{"compound": "the gas-phase oxidative addition WCp2 + H2O → WHCp2(OH)", "method": "ωB97M-V//ωB97X-D3(BJ)", "remark": "this method missed its lab check on activation energies; strong spin-orbit coupling is left out", "activation enthalpy at 298 K (from separated reactants, singlet path) [kJ/mol]": 28.6}
{"compound": "gas-phase reaction GeCp2 + H2O → GeCp(OH) + CpH", "method": "r²SCAN-D4//PBE0-D3(BJ)", "remark": "not checked against measurements; the barrier from the reactants' complex may be much higher", "activation enthalpy at 298 K (one step, from separated reactants) [kJ/mol]": 28.0}
{"compound": "the gas-phase reaction HfCl3(OiPr) → HfHCl3 + Me2CO", "method": "ωB97M(2)//ωB97M-V", "remark": "not checked against measurements; the saddle lies below the separated products", "activation enthalpy at 298 K (one step) [kJ/mol]": 191.4}
{"compound": "gas-phase reaction GeCl3(NHiPr) → GeHCl3 + HN=CMe2", "method": "ωB97M(2)//PBE0-D3(BJ)", "remark": "not checked against measurements", "activation enthalpy at 298 K (one step) [kJ/mol]": 270.4}
{"compound": "gas-phase oxidative addition MoCp(CO)(NO) + CH3OH → MoH(CH3O)Cp(CO)(NO)", "method": "r²SCAN-D4//ωB97X-D3(BJ) (ωB97X-V for some structures)", "remark": "the same calculation in ωB97M-V missed its lab check on activation energies", "activation enthalpy at 298 K (from separated reactants, singlet path) [kJ/mol]": -35.7}
{"compound": "the gas-phase reaction Nb(NMe2)5 → NbH(NMe2)4 + MeN=CH2", "method": "ωB97M(2)//PBE0-D3(BJ)", "remark": "not checked against measurements; the saddle lies below the separated products", "activation enthalpy at 298 K (one step) [kJ/mol]": 149.3}
{"compound": "gas-phase reaction HfBr4 + H2O → HfBr3(OH) + HBr", "method": "ωB97M-V//PBE0-D3(BJ)", "remark": "not checked against measurements; the barrier from the reactants' complex may be much higher", "activation enthalpy at 298 K (one step, from separated reactants) [kJ/mol]": 16.5, "Gibbs energy of activation at 298 K and 1 bar (one step, from separated reactants) [kJ/mol]": 55, "Gibbs energy of activation at 500 K and 1 bar (one step, from separated reactants) [kJ/mol]": 82, "Gibbs energy of activation at 700 K and 1 bar (one step, from separated reactants) [kJ/mol]": 108}
{"compound": "gas-phase reaction SiH3(NHiPr) → SiH2 + iPrNH2", "method": "CCSD(T)//PBE0-D3(BJ)", "remark": "not checked against measurements", "activation enthalpy at 298 K (one step) [kJ/mol]": 286.8}
{"compound": "gas-phase reaction SeF2 + H2O → SeF(OH) + HF", "method": "PBE0-D3(BJ)", "remark": "not checked against measurements; the barrier from the reactants' complex may be much higher", "activation enthalpy at 298 K (one step, from separated reactants) [kJ/mol]": 95.9, "activation entropy at 298 K and 1 bar (one step, from separated reactants) [J/(mol K)]": -147}
{"compound": "the gas-phase abstraction WOCl4 + CH3 → WOCl3 + CH3Cl", "method": "ωB97M-V//ωB97X-D3(BJ)", "remark": "this method missed its lab check on activation energies; strong spin-orbit coupling is left out", "activation enthalpy at 298 K (from separated reactants, doublet path) [kJ/mol]": 11.9}
{"compound": "gas-phase reaction Al(dmap)(CH3)2 → Al(CH3N(CH3)CHCH(CH3)O)(CH3) + CH4", "system": "dmap: 1-dimethylamino-2-propoxide", "method": "r²SCAN+rVV10//PBE0-D3(BJ)", "remark": "the same calculation in ωB97M-V missed its lab check on main-group barriers", "activation enthalpy at 298 K (one step) [kJ/mol]": 242.7}
{"compound": "gas-phase abstraction MoH2Cp2 + O → MoHCp2 + OH", "method": "PBE0-D3(BJ)//ωB97X-D3(BJ)", "remark": "the same calculation in ωB97M-V missed its lab check on activation energies", "activation enthalpy at 298 K (from separated reactants, triplet path) [kJ/mol]": -125.5}
{"compound": "gas-phase reaction SiF4 + H2S → SiF3(SH) + HF", "method": "PBE0-D3(BJ)", "remark": "not checked against measurements; the barrier from the reactants' complex may be much higher", "activation enthalpy at 298 K (one step, from separated reactants) [kJ/mol]": 150.0, "activation entropy at 298 K and 1 bar (one step, from separated reactants) [J/(mol K)]": -134}
{"compound": "gas-phase reaction NiCp2 + HF → NiCpF + CpH", "method": "ωB97M-V//PBE0-D3(BJ)", "remark": "not checked against measurements; unsure, as CCSD(T) disagrees; the barrier from the reactants' complex may be much higher", "activation enthalpy at 298 K (one step, from separated reactants) [kJ/mol]": 65.5, "Gibbs energy of activation at 298 K and 1 bar (one step, from separated reactants) [kJ/mol]": 100, "Gibbs energy of activation at 500 K and 1 bar (one step, from separated reactants) [kJ/mol]": 125, "Gibbs energy of activation at 700 K and 1 bar (one step, from separated reactants) [kJ/mol]": 150}
{"compound": "gas-phase reaction NbEt5 + H2O → NbEt4(OH) + C2H6", "method": "ωB97M-V//PBE0-D3(BJ)", "remark": "not checked against measurements; the barrier from the reactants' complex may be much higher", "activation enthalpy at 298 K (one step, from separated reactants) [kJ/mol]": 21.0, "Gibbs energy of activation at 298 K and 1 bar (one step, from separated reactants) [kJ/mol]": 68, "Gibbs energy of activation at 500 K and 1 bar (one step, from separated reactants) [kJ/mol]": 100, "Gibbs energy of activation at 700 K and 1 bar (one step, from separated reactants) [kJ/mol]": 132}
{"compound": "gas-phase reaction GeMe3(O2CH) → GeHMe3 + CO2", "method": "ωB97M-V//PBE0-D3(BJ)", "remark": "not checked against measurements", "activation enthalpy at 298 K (one step) [kJ/mol]": 201.9, "Gibbs energy of activation at 298 K and 1 bar (one step) [kJ/mol]": 203, "Gibbs energy of activation at 500 K and 1 bar (one step) [kJ/mol]": 204, "Gibbs energy of activation at 700 K and 1 bar (one step) [kJ/mol]": 205}